Calculated properties

## rock salt RbF (#225), -1% isotropic strain within the (110) plane
PBE+D4 results
remark: doubtful
hole eff. mass (directional harmonic avg.): 3.103 m₀